Computed values

formula & space group & functional & remark & magnetic moment [μB per atom] \\
\hline
intermetallic Fe$_5$Pt & R-3m & HSE06 & not the ground state & 2.6 \\